Formula, Case, Functional, d_min(Mo-Ru) [Å], d_min(Mo-Al) [Å], Bader charge q_B of the Mo impurity [e], "Δδ_n (normal expansion, relative to clean GB) [Å]"
substitutional Mo on Ru sites at the Σ3 (111)[1-10] STGB in CsCl-structured RuAl, with 3.24 solute atoms per square nanometre, r²SCAN, 2.33, 2.64, -0.14, 0.07